First-principles data

r2SCAN+rVV10//rev-vdW-DF2 gives the dissociation of adsorbed HfF into adsorbed Hf and adsorbed F on Hf/N-terminated HfN(100) (remark: this method puts whole depositions too far uphill) a ΔEr (each adsorbed species calculated separately) of 0.53 eV. rev-vdW-DF2//r2SCAN+rVV10 gives the reaction WCl5 → WCl4* + Cl* (dissociative adsorption) on bare Ti(0001) facet (cell cross-section 1.19 nm² parallel to the surface) (remark: not checked against measurements; its electronic state is in doubt; r2SCAN+rVV10's magnetism here may be an artefact) a reaction energy ΔE, separated reactants → product of -8.61 eV and a best-site reaction energy, separated reactants to product (best of the sites found) of -9.74 eV. r2SCAN+rVV10//rev-vdW-DF2 predicts that the reaction cyclo[CH(SiI)CHCHCHCH]* → (Cp)* + SiI* on Si-terminated C49-TiSi2(021) (axes a < c < b) (remark: not checked against measurements) has a ΔEr (each adsorbed species calculated separately) of 0.06 eV. r2SCAN+rVV10//rev-vdW-DF2 predicts that the CH3Cl* → CH3* + Cl* step on Al-terminated D0₂₃-ZrAl3(110) (remark: not checked against measurements) has a ΔEr (each adsorbed species calculated separately) of -2.15 eV. RPBE//rev-vdW-DF2 gives the splitting of adsorbed CH3 into adsorbed CH2 and one hydrogen adatom on Si-terminated NbSi2(10-12) with silicon predeposited at an areal density of 11.7 atoms/nm² (1.53 nm² of surface per periodic cell) (remark: not checked against measurements; the layer has a lower arrangement that the search missed) a ΔEr (each adsorbed species calculated separately) of -0.07 eV. r2SCAN+rVV10 predicts that the reaction CH2* → CH* + H* (decomposition of an adsorbed fragment; the group's H moves to a surface Ge atom that is two bonds from its site) bridging the two atoms of one dimer (Ge and Ge) on otherwise clean Ge(001)-2×1 (2.56 nm² cell) (remark: not checked against measurements; the initial surface has a lower form; the surface rearranged as it relaxed) has a reaction energy to the product at the most stable site found of 0.71 eV. RPBE//rev-vdW-DF2 gives H2* → 2 H* on EtCp-precovered Rh(211) (2.2 EtCp/nm²) (1.78 nm² of surface per periodic cell) (remark: not checked against measurements; it may split as it lands; the search may have missed a lower arrangement of the layer) a ΔEr (each adsorbed species calculated separately) of -0.71 eV. RPBE//rev-vdW-DF2 gives the reaction of Al(N(CH3)2)2* with NiCl2* to form Al(N(CH3)2)2Cl* and NiCl* on Al-terminated Ni2Al3(10-11) (remark: this method puts whole depositions too far uphill) a ΔEr (each adsorbed species calculated separately) of -0.59 eV. optB88-vdW//rev-vdW-DF2 predicts that the reaction HiPr-amd* → iPr-amd* + H* on Al/Cu-terminated θ-CuAl2(101) (HiPr-amd: N,N'-diisopropylacetamidine, iPr-amd: N,N'-diisopropylacetamidinate) (remark: not checked against measurements) has a ΔEr (each adsorbed species calculated separately) of -0.44 eV. r2SCAN+rVV10 gives the reaction O-SiH2(NHtBu)* + MeOH → O-SiH2(OMe)* + tBuNH2 (co-reactant's ligand exchange; following O-H* + SiH2(NHtBu)2 → O-SiH2(NHtBu)* + tBuNH2; the grafted Si is bonded to one O of the surface) on α-cristobalite SiO2(101) with a single-silanol surface concentration of 4.9 × 10¹⁴ cm⁻² (calculated in a cell of 1.63 square nanometers) (remark: not checked against measurements; the by-product is still bonded) an energy change on going from infinitely separated reactants to surface-bound products, before any desorb of -0.42 eV and a desorption energy of the gaseous byproduct of 0.28 eV. rev-vdW-DF2//r2SCAN+rVV10 predicts that the reaction OH* + phenol → OPh* + H2O (surface group's replacement) on hydroxylated wurtzite ZnO(0001) (5.6 bridging OH nm⁻²) (cell cross-section 1.08 nm² parallel to the surface) (remark: not checked against measurements; the polar slab has an unscreened field; the product isn't quite the equation's) has an energy change on going from the separated reactants to the separated products of -0.36 eV, a reaction energy excluding product desorption (separated reactants to adsorbed products) of -1.63 eV and a desorption energy E_des (gaseous product) of 1.27 eV. optB88-vdW//rev-vdW-DF2 predicts that Rh(C2H4)2(ads) → Rh(C2H4)(ads) + C2H4(ads) on RhAl(110) (Al/Rh termination, Al precoverage 11.9 nm⁻²) (1.01 nm² of surface per periodic cell) (remark: this method puts whole depositions too far uphill) has a ΔEr (each adsorbed species calculated separately) of -0.75 eV. optB88-vdW//rev-vdW-DF2 gives the reaction Al(CH3)3* → Al(CH3)2* + CH3* on Al/Sc-terminated Al3Sc(111) precovered with 8.6 CH3 per nm² (1.16 nm² of surface per periodic cell) (remark: this method puts whole depositions too far uphill) a ΔEr (each adsorbed species calculated separately) of 1.26 eV. PBE0-D3(BJ) on r2SCAN+rVV10 geometries gives the reaction Sr-O + NH3 → Sr-NH2 + H-O of one molecule with one Sr-O bond in non-crystalline SrTiO3 (typical-bond average, N = 3) (remark: the same calculation in r2SCAN+rVV10 missed its lab check on reaction energies; a learned potential made the glass; the search is unsure in glasses with a metal; at some sites the attacked bond doesn't fully break) an energy of the product minus that of the free molecule plus the empty glass of 1.16 eV. r2SCAN+rVV10//rev-vdW-DF2 predicts that the reaction Si(CH3)2(N(C(CH3)(NCH(CH3)2))(CH(CH3)2))* → Si(CH3)(N(C(CH3)(NCH(CH3)2))(CH(CH3)2))* + CH3* on Co(0001) (remark: not checked against measurements) has a ΔEr (each adsorbed species calculated separately) of -0.16 eV. optB88-vdW//rev-vdW-DF2 gives the reaction SiH4* → SiH3* + H* on Si-terminated tetragonal MoSi2(112) precovered with 9.7 F per nm² (1.24 nm² cell) (remark: not checked against measurements; the surface itself rearranges; may include a further rebuilding of the surface) a ΔEr (each adsorbed species calculated separately) of 0.13 eV.